Computed values

Calculations on I on Se's site in GeAsSe (Pnna) with DD-RSH-CAM yield a dNN(I–Ge) at q = +1 of 2.62 Å, an I displacement from the ideal lattice site, charge state +1 of 0.13 Å, a dNN(I–Ge) at q = -1 of 2.55 Å and an I displacement from the ideal lattice site, charge state -1 of 0.22 Å.